DFT results

According to RPBE, Hg at the Σ5 (210)[001] symmetric tilt grain boundary in fcc Al (one solute atom per 0.89 nm²) (remark: the same calculation in r2SCAN missed its lab check) has an E_seg at the most favorable segregation site, relative to a substitutional site in bulk Al (negative if bound) of -0.52 eV.